## LiMgAs (P4/nmm), in the unit cell of LiMgSb
DFT (PBEsol) results
mean nearest-neighbor separation: 2.747 Å
average distance from the As site to its 9 nearest neighbors: 2.909 Å

## IrPt3Si4 (Pm), -2.25% biaxial strain in the (001) plane, other dimensions held
DFT (PBE) results
mean nearest-neighbor separation: 2.406 Å
distance from iridium to the closest atom in its first coordination shell: 2.397 Å
maximum first-shell bond length around iridium: 2.926 Å

## TaNb2C3 (Immm), -3.6% (100) biaxial strain, out-of-plane dimension fixed
DFT (PBE) results
mean nearest-neighbor separation: 2.160 Å
distance from niobium to the closest atom in its first coordination shell: 2.160 Å
maximum first-shell bond length around niobium: 2.209 Å

## TlSbGe2N4 (I-4), in the unit cell of TlYGe2N4
DFT (PBEsol) results
mean nearest-neighbor separation: 2.020 Å
average distance from the Sb site to its 4 nearest neighbors: 2.404 Å

## Ge2C3 (R3m), -3% biaxial strain in the (0001) plane, other dimensions held
rVV10 results
mean nearest-neighbor separation: 1.793 Å
distance from germanium to the closest atom in its first coordination shell: 1.853 Å
maximum first-shell bond length around germanium: 2.545 Å

## Ca2BiCl (P3m1), on the lattice of Ca2SbCl
DFT (PBEsol) results
mean nearest-neighbor separation: 2.857 Å
average distance from the Bi site to its 6 nearest neighbors: 3.081 Å

## Pb2TiSnO6 (Fm-3m), uniaxially strained by +2% along [110], zero transverse strain
DFT (PBE) results
mean nearest-neighbor separation: 2.145 Å
distance from lead to the closest atom in its first coordination shell: 2.743 Å
maximum first-shell bond length around lead: 3.011 Å

## MgO (magnesia), nanosheet
DFT (PBEsol) results
mean nearest-neighbor separation: 1.986 Å
thickness t measured between outermost atomic centres: 0.000 Å
cell length a: 2.808 Å
average distance from the Mg site to its 4 nearest neighbors: 1.986 Å

## ordered RbAgSi0.5Ge0.5O3 (C2), in the unit cell of K2Ag2SiGeO6
DFT (PBEsol) results
mean nearest-neighbor separation: 1.935 Å
average first-shell bond length around the Rb site: 2.765 Å

## NaLaTi2O6 (sodium lanthanum titanate) (I-42m), +3% shear, axes [110] and [001]
DFT (PBEsol) results
mean nearest-neighbor separation: 2.029 Å
distance from oxygen to the closest atom in its first coordination shell: 1.901 Å
maximum first-shell bond length around oxygen: 1.993 Å

## AgCuBr2 (P-4m2), in the unit cell of AgCuCl2
PBE+D3(BJ) results
mean nearest-neighbor separation: 2.595 Å
average distance from the Br site to its 4 nearest neighbors: 2.595 Å

## RuWO5 (I4mm), in the unit cell of SnWO5
DFT (PBEsol) results
mean nearest-neighbor separation: 1.856 Å
average distance from the Ru site to its 5 nearest neighbors: 1.977 Å

## TiMoAl6 (P4/mmm), -3.6% (001) biaxial strain, out-of-plane dimension fixed
DFT (PBEsol) results
mean nearest-neighbor separation: 2.583 Å
distance from molybdenum to the closest atom in its first coordination shell: 2.583 Å
maximum first-shell bond length around molybdenum: 2.803 Å

## PbSnO3 (lead metastannate) (P4mm), in the unit cell of PbTiO3
DFT-LDA results
mean nearest-neighbor separation: 2.062 Å
average distance from the Sn site to its 5 nearest neighbors: 1.952 Å

## lanarkite (Pb2SO5), +2% (001) biaxial strain, out-of-plane dimension fixed
DFT (r2SCAN) results
mean nearest-neighbor separation: 1.794 Å
distance from sulfur to the closest atom in its first coordination shell: 1.481 Å
maximum first-shell bond length around sulfur: 1.489 Å

## chalcopyrite CuInS2 (I-42d), -3% biaxial strain in the (100) plane, other dimensions held
DFT (PBE) results
mean nearest-neighbor separation: 2.327 Å
distance from indium to the closest atom in its first coordination shell: 2.475 Å
maximum first-shell bond length around indium: 2.478 Å

## ordered PbZr0.5Ti0.5O3 (Pmm2), +2% (010) biaxial strain, out-of-plane dimension fixed
DFT (PBE) results
mean nearest-neighbor separation: 2.039 Å
distance from lead to the closest atom in its first coordination shell: 2.463 Å
maximum first-shell bond length around lead: 2.980 Å

## ZrN (zirconium mononitride) (Fm-3m), in the unit cell of NbN
DFT (PBEsol) results
mean nearest-neighbor separation: 2.189 Å
average distance from the Zr site to its 6 nearest neighbors: 2.189 Å

## ordered Ge0.125Si0.875 (R3m), -4.5% (0001) biaxial strain, out-of-plane dimension fixed
DFT-LDA results
mean nearest-neighbor separation: 2.277 Å
distance from germanium to the closest atom in its first coordination shell: 2.291 Å
maximum first-shell bond length around germanium: 2.332 Å

## BaZrGe2 (Pmn21), uniaxially strained by +2% along [010], zero transverse strain
DFT-LDA results
mean nearest-neighbor separation: 2.771 Å
distance from germanium to the closest atom in its first coordination shell: 2.604 Å
maximum first-shell bond length around germanium: 3.241 Å

## Mn2PtPd5 (P4/mmm), in the unit cell of Mn2PtNi5
DFT (r2SCAN) results
mean nearest-neighbor separation: 2.554 Å
average distance from the Pd site to its 12 nearest neighbors: 2.561 Å

## Cs2TiF6 (caesium hexafluorotitanate) (P-3m1), in the unit cell of Cs2HfF6
DFT (PBEsol) results
mean nearest-neighbor separation: 2.174 Å
average distance from the Ti site to its 6 nearest neighbors: 1.881 Å

## La2TeO6 (R-3)
DFT (PBE) results
remark: doubtful
mean nearest-neighbor separation: 2.041 Å
cell length a: 5.933 Å
unit cell dimension c: 13.50 Å
average distance from the Te site to its 6 nearest neighbors: 1.944 Å

## CdSnO3 (cadmium metastannate) (R32), +3% (0001) biaxial strain, out-of-plane dimension fixed
DFT (PBEsol) results
mean nearest-neighbor separation: 2.147 Å
distance from cadmium to the closest atom in its first coordination shell: 2.244 Å
maximum first-shell bond length around cadmium: 2.541 Å

## ordered Hg0.5Zn0.5Se0.5Te0.5 (R3m), uniaxially strained by +2% along [11-20], zero transverse strain
DFT (PBE) results
mean nearest-neighbor separation: 2.596 Å
distance from tellurium to the closest atom in its first coordination shell: 2.697 Å
maximum first-shell bond length around tellurium: 2.858 Å

## ordered Sn0.25Ge0.75S0.25Se0.75 (Pm), uniaxially strained by +3% along [001], zero transverse strain
rev-vdW-DF2 results
mean nearest-neighbor separation: 2.569 Å
distance from selenium to the closest atom in its first coordination shell: 2.582 Å
maximum first-shell bond length around selenium: 2.839 Å

## YSc3Al2N6 (C2), +2% biaxial strain in the (001) plane, other dimensions held
DFT (PBE) results
mean nearest-neighbor separation: 2.159 Å
distance from nitrogen to the closest atom in its first coordination shell: 2.064 Å
maximum first-shell bond length around nitrogen: 2.376 Å

## ordered Ga2.5Al2.5C3As (P3m1), +1% (0001) biaxial strain, out-of-plane dimension fixed
DFT (PBEsol) results
mean nearest-neighbor separation: 2.088 Å
distance from gallium to the closest atom in its first coordination shell: 1.990 Å
maximum first-shell bond length around gallium: 2.413 Å

## Co3NiGe2 (Pm), +3% shear, axes [100] and [010]
DFT (PBEsol) results
mean nearest-neighbor separation: 2.343 Å
distance from cobalt to the closest atom in its first coordination shell: 2.316 Å
maximum first-shell bond length around cobalt: 2.797 Å

## BaTiTe2H2 (Pmm2), +2.25% (100) biaxial strain, out-of-plane dimension fixed
DFT (PBE) results
mean nearest-neighbor separation: 2.380 Å
distance from hydrogen to the closest atom in its first coordination shell: 1.813 Å
maximum first-shell bond length around hydrogen: 2.062 Å

## HfCo5NiGe6 (Cmm2), uniaxially strained by +2.25% along [100], zero transverse strain
DFT (PBEsol) results
mean nearest-neighbor separation: 2.432 Å
distance from germanium to the closest atom in its first coordination shell: 2.400 Å
maximum first-shell bond length around germanium: 2.648 Å

## 2H-gallium(II) sulfide, in the unit cell of GaSe
r²SCAN+D3(BJ) results
mean nearest-neighbor separation: 2.385 Å
average distance from the S site to its 3 nearest neighbors: 2.385 Å